Computed values

Q: What does DFT (PBEsol) give for HfTiO4 in Pmmn, No. 59 (at p = 2 GPa)?
A: The largest O–ligand distance in the first coordination shell is 2.007 Å and the ΔV/V_0 is -1.071 %.

Q: What does PBEsol+D3(BJ) give for trigonal Se in P3221 (+1.6% biaxial strain in the (10-10) plane, other dimensions held)?
A: The lowest zone-center optical phonon frequency (negative if imaginary) is 122.5 cm^-1.

Q: What does SevenNet-l3i5 (machine-learned potential) give for tetragonal TlInTe2?
A: The lowest zone-center optical phonon frequency (negative if imaginary) is 11.07 cm^-1.

Q: What does PET-OMat-S (machine-learned potential) give for CoPt3Cu2 in P3m1, No. 156 (-4.5% biaxial strain parallel to (11-20), zero out-of-plane strain)?
A: The strain energy is 91.20 meV/atom and the ⟨σ_∥⟩ (tension positive) is -26.66 GPa.

Q: What does DFT (PBEsol) give for L12 Ag3Au in Pm-3m (remark: doubtful)?
A: The average v_F is 10.72 10⁵ m/s.

Q: What does GFN1-xTB (tight binding) give for NbMoSe4 in Cm (+0.75% uniaxial strain along [100])?
A: The DOS within ~0.2 eV of E_F is 0.707 states/eV per atom, the strain energy is 0.175 meV/atom and the uniaxial normal stress (compression negative) is 0.590 GPa.

Q: What does DFT (PBE) give for RhSi in P2_1/c, No. 14 (uniaxial strain ∥ [001]: -1.2%) (remark: doubtful: the average over energy may be far from the value at the Fermi level itself, and can even change the other way)?
A: The DOS within ~0.2 eV of E_F is 0.089 states/eV per atom.

Task: estimate the r2SCAN meta-GGA result for GaAl2Sb2As in Imm2, No. 44 ((001) biaxial strain, ε = +0.5%).
Answer: V/N 27.2 A^3/atom

Q: What does DFT (PBEsol) give for ZrMoN2 in P3m1, No. 156 (+2.25% [0001]/[1-100] shear strain)?
A: The theoretical VBM–CBM gap is 0.00 eV.

Q: What does DFT (PBEsol) give for IrCo7 in P-6m2 (+1.5% biaxial strain in the (0001) plane)?
A: The lattice parameter a is 2.568 Å, the cell length c is 15.83 Å, the density ρ is 11.11 g/cm^3, the average nearest-neighbor distance is 2.447 Å, the shortest Ir–neighbor distance in the first coordination shell is 2.568 Å and the largest Ir–ligand distance in the first coordination shell is 2.588 Å.

Q: What does PET-OMAD-S+D3(BJ) (machine-learned potential) give for InAl5As6 in P3m1, No. 156?
A: The E_f is -0.31 eV/atom.

Q: What does MS2 give for a sheet of TaWTe4 (+2% biaxial strain in its plane)?
A: The work function Φ is 5.10 eV.